formula & system & method & remark & result \\
\hline
the gas-phase reaction PtCl2 → PtCl + Cl & - & a collision-limit estimate on PBE0-D3(BJ) & not checked against measurements; spin-orbit coupling is treated only roughly & log10 of the upper-bound first-order rate constant (s⁻¹) in the high-pressure limit at 200 °C -21.7; log10 of the upper-bound first-order rate constant (s⁻¹) in the high-pressure limit at 300 °C -14.9; log10 of the upper-bound first-order rate constant (s⁻¹) in the high-pressure limit at 400 °C -10.2 \\
H2S on GaN(0001) with F:top-Ga = 3:4 & non-dissociative adsorption, θ = 0.95 nm⁻² & HSE06-D3//r2SCAN+rVV10 & not checked against measurements; the slab has an unscreened polarization field; a bond of the surface opens & adsorption energy, defined as E(adsorbate/surface) − E(surface) − E(free adsorbate) -1.68 eV \\
diffusion of the Ti self-interstitial along the coherent interface of C54 TiSi2(001) with O-terminated α-quartz SiO2(0001) & supercell of 1:1 surface unit cells, 0.1° in-plane rotation, -2.9% and -3.4% strain applied to SiO2, indexed with a < b < c & r2SCAN meta-GGA & this method missed its lab check; an idealized interface; metastable, as the host can rebuild around the defect; a path might leave an antisite behind; not relaxed in its magnetic state; may depend on the cell's width & [110] migration barrier 1.45 eV; in-plane hopping barrier perpendicular to [110] 1.45 eV; excess migration barrier over bulk for the easiest direction 0.38 eV; migration barrier in the easiest direction minus the bulk's, plus the segregation energy -2.70 eV \\
dissociation of adsorbed CHNH into adsorbed HCN and H on Rh(111) & - & harmonic transition-state theory on rev-vdW-DF2 & this method missed its lab check on barriers & log10 kf(200 °C) in s⁻¹ 3.0; log10 kf(300 °C) in s⁻¹ 4.9; log10 kf(400 °C) in s⁻¹ 6.2; lg(k_rev/s⁻¹) at 300 °C, site-normalised, unit coverages 5.0 \\
pristine Cu(111) & ordered monolayer of the phosphonic acid C11H26NO3P (R-PO(OH)2 → RPO3H* + ½ H2, R = 11-aminoundecyl) & r2SCAN+rVV10 on rev-vdW-DF2 geometries & this kind of calculation missed its lab check & surface coverage that minimizes the energy per molecule (out of 3.64, 4.55 and 5.21) 3.64 molecules/nm² \\
negative-ion formation pathway W(OH) + e⁻ → OH⁻ + W in the gas phase & - & PBE0-D3(BJ)//ωB97X-D3(BJ) & not checked against measurements; includes a large, rough spin-orbit shift; a ground state's spin is unsure & thermodynamic threshold (T = 0 K) 2.50 eV \\
reaction Si(CH3)(N(C(CH3)(NCH3))(CH3))* → SiN(C(CH3)(NCH3))(CH3)* + CH3* on Ru(0001) & - & optB88-vdW//rev-vdW-DF2 & the same calculation in rev-vdW-DF2 missed its lab check & activation energy (Ea) relative to the adsorbed reactant state 1.28 eV \\
the gas-phase dissociative ionization e⁻ + Mo(NtBu)Br2 → Mo(NtBu)Br + Br⁺ + 2 e⁻ & - & B2GP-PLYP-D3(BJ)//ωB97X-D3(BJ) & not checked against measurements & thermodynamic threshold (T = 0 K) 15.46 eV \\
β-phase Ga2O3 (C2/m) at a doping level of 1.6×10²¹ cm⁻³ (Ti substituting for 4.17% of the Ga atoms) & charge-neutral periodic doping, site bonded to 6 oxygen atoms, cell fixed to the undoped r2SCAN lattice, dopant site symmetry m, no spin-orbit interaction & r2SCAN meta-GGA & not checked against measurements; dopant states pin the Fermi level, so the carrier count is an estimate & mean energy of the lowest minority-spin Ti d level in the conduction band (above the valence band edge) 4.99 eV; bottom of the lowest minority-spin Ti d level in the conduction band (above the valence band edge) 4.88 eV; top of the lowest minority-spin Ti d level in the conduction band (above the valence band edge) 5.14 eV; filling of the lowest minority-spin Ti d level in the conduction band 0.0 %; share on Ti of the lowest minority-spin Ti d level in the conduction band 79 % \\
clean Si(100)-p(2×2) with buckled dimers & C atom (bonded to O and Mo; C-O 1.14 Å, C-Mo 2.11 Å; one of 2 alike) of intact adsorbed Mo(CO)6, 0.85 nm⁻² coverage & r2SCAN ΔSCF on r2SCAN+rVV10 geometries & not checked against measurements; at best metastable, as a reacted form is lower; less sure, as electrons probably drifted into a level that the hole pulls down & core-level C 1s binding-energy shift (relative to C bonded to O and Mo in gaseous hexacarbonylmolybdenum) -0.95 eV; final-state (screening) part of the C 1s shift (relative to C bonded to O and Mo in gaseous hexacarbonylmolybdenum) -1.50 eV \\
low-density non-crystalline InGaZnO4 (mass density 5.53 g/cm³) & Zn atom (bonded to 4 O; to 5 O without the defect; 2.60 Å from the defect) at interstitial H (charge +1; as a hydroxyl; nearest metals In at 2.5 Å, Zn at 2.6 Å, In at 2.6 Å, Zn at 2.7 Å and Ga at 2.9 Å) & LAK on r2SCAN geometries & such values missed their lab check; a learned potential made the glass; includes a lasting rearrangement of the glass & ⁶⁷Zn quadrupolar coupling constant C_Q 25.0 MHz \\
Cu2O(100) with 5.6 bridging OH/nm² (model of native copper oxide) & reaction [C2H3O2]* + Ru(EtCp)2 → EtCp* + [C2H3O2]Ru(EtCp)* (Ru(EtCp)2 = bis(ethylcyclopentadienyl)ruthenium) at a full inhibitor layer of acetic acid (bound by AcOH + OH* → C2H3O2* + H2O; 5.6 per nm²), less one molecule per cell,, lateral cell area: 1.43 nm² & HSE06-D3(BJ)//r2SCAN+rVV10 & not checked against measurements & ΔE_rxn (separated reactants → adsorbed products) 2.44 eV \\